DFT results

Compound, Space group, System, Functional, Remark, Result, experimental value
MoWIrPt5, Amm2, 1 + 1 superlattice, r2SCAN meta-GGA, -, density of states within about 0.4 eV of the Fermi energy 0.742 states/eV per atom, -
PdPtIn3Ga, "Pma2, orthorhombic", 2/2 superlattice, PET-MAD-S 1.6 (machine-learned potential), -, volume 20.9 Å³/atom, -
Sn2Sb2O4ICl, "Amm2, orthorhombic", -, MS2, -, CBM effective mass 0.39 m_e, -
AlB2, "P6/mmm, hexagonal", -, r2SCAN meta-GGA, -, density ρ 3.191 g cm⁻³; average nearest-neighbor distance ⟨d_NN⟩ 1.944 Å; unit-cell edge length a 2.994 Å; c 3.258 Å; average distance d_avg from Al to the 12 nearest atoms 2.375 Å, "density = 3.16 g/cm³, a = 3.01, c = 3.26 Å (AlB2 type)"
HfIn3, I4/mmm, -, DFT (PBEsol), -, density of states within about 0.4 eV of the Fermi energy 0.320 states/eV per atom, -
SnGeSi6, I-4, 1 + 1 superlattice, revPBE0, -, calculated energy gap 1.72 eV, -
ZrSnPt2S2Se6, "Pm, monoclinic", 2/2 superlattice, rev-vdW-DF2, -, directionally averaged hole effective mass (harmonic mean) 0.434 m_e, -
RuNi, P4/nmm, -, r2SCAN meta-GGA, -, density ρ 10.95 g cm⁻³; average nearest-neighbor distance ⟨d_NN⟩ 2.520 Å; unit-cell edge length a 2.619 Å; c 7.068 Å; average distance d_avg from Ru to the 12 nearest atoms 2.607 Å, -
Sc2MnFeCoAl, "P2_1/m, monoclinic", 1/1 superlattice, PET-OMat-S (machine-learned potential), -, compression modulus 84 GPa, -
GaAlO3, "R3c, rhombohedral", -, MACE-MPA-0 (machine-learned potential), -, volume 9.3 Å³/atom, -
TiCoNiAl2, "Pm, monoclinic", 1/1 superlattice, r2SCAN meta-GGA, doubtful: it includes the strain energy of another functional's geometry, formation energy from the elements -0.19 eV/atom, -
Ga2AlInSe2S2, "P3m1, trigonal", 1/1 superlattice, rev-vdW-DF2, -, formation energy from the elements -0.67 eV/atom, -
Ba2Mg4CoPt, C2/m, 2 + 2 superlattice, MACE-MPA-0 (machine-learned potential), -, volume 26.9 Å³/atom, -
SrMgCu2, "P4/mmm, tetragonal", -, HSE06 hybrid DFT, -, density of states within about 0.4 eV of the Fermi energy 0.344 states/eV per atom, -
W2Rh4CuNi, "P4/mmm, tetragonal", 1/1 superlattice, DFT (PBEsol), -, density of states within about 0.4 eV of the Fermi energy 0.707 states/eV per atom, -
RhPt2, "I4/mmm, tetragonal", -, DFT (PBEsol), -, formation energy from the elements -0.01 eV/atom, -
IrGe, "P6_3/mmc, hexagonal", -, r2SCAN meta-GGA, -, density ρ 13.57 g cm⁻³; average nearest-neighbor distance ⟨d_NN⟩ 2.535 Å; unit-cell edge length a 3.689 Å; c 5.499 Å; average distance d_avg from Ge to the 6 nearest atoms 2.535 Å, -
MgHfNbC, P2/m, 1 + 1 superlattice, HSE06 hybrid DFT, -, density of states within about 0.4 eV of the Fermi energy 0.443 states/eV per atom, -
TiTa, "Pmmn, orthorhombic", -, optB88-vdW, -, density of states within about 0.4 eV of the Fermi energy 1.438 states/eV per atom, -
Cr2HfZrTa2C6, "Pmm2, orthorhombic", 1/1 superlattice, DFT (PBEsol), -, formation energy from the elements -0.43 eV/atom, -
Au3InBiSb, Cmme, 2 + 2 superlattice, SG4, doubtful: it includes the strain energy of another functional's geometry, formation energy from the elements -0.03 eV/atom, -
Sc2SeSF2, P21/m, 4 + 4 superlattice, r2SCAN meta-GGA, -, volume 14.5 Å³/atom, -
Cu2ScAlO4, "R-3m, rhombohedral", 1/1 superlattice, r2SCAN meta-GGA, -, photon energy at which the absorption coefficient reaches 10 μm⁻¹ 2.584 eV; reflectivity at 589 nm 19.45 %; n at 589 nm 2.578; extinction coefficient k at 589 nm 0.000; n at 193 nm 1.790; extinction coefficient k at 193 nm 0.836, -
Sr2CaMgCd2Sb2As2, Cm, -, DFT (PBEsol), -, formation energy from the elements -0.78 eV/atom, -